Calculated properties

DFT (r2SCAN) gives Cr2B3 in Cmcm (+1.2% shear strain between [100] and [001]) a density of states within about 0.2 eV of the Fermi level of 0.584 states/eV per atom, an energy relative to the unstrained cell of 0.822 meV/atom and a shear stress of 2.835 GPa.
mBJ gives SiC in P3m1 (+2.25% shear strain between [11-20] and [0001]) an onset of strong absorption (10 per μm) of 5.567 eV, a reflectance at 589 nm of 18.65 %, a refractive index at 589 nm of 2.521, an extinction coefficient at 589 nm of 0.000, a refractive index at 193 nm of 3.818 and an extinction coefficient at 193 nm of 0.725. In experiments on unstrained SiC (wurtzite, P63mc), the refractive index is 2.648 (at 589.5 nm).
vdW-DF-C09 predicts that LaAuSbBi in Pmm2 (-1% uniaxial strain along [001]) has a density of states within about 0.2 eV of the Fermi level of 0.352 states/eV per atom.
PET-OMat-S (machine-learned potential) predicts that Sn5Si4C3 in Pm has a bulk modulus of 69 GPa.
DFT-PBEsol gives LaCr2Si2 in I4/mmm (+1.6% uniaxial strain along [110], other dimensions held) a theoretical band gap of 0.00 eV.
HSE12s gives LaHfBiO6 in P312 a theoretical smallest direct gap of 3.734 eV.
PBEsol+D3(BJ) predicts that C18H4F4N4S4 in P-1 has a theoretical smallest direct gap of 1.521 eV.
r2SCAN+D3(BJ)-ATM predicts that C11H15AgCl2N2O2 in P1 has a volume of 9.9 Å³/atom.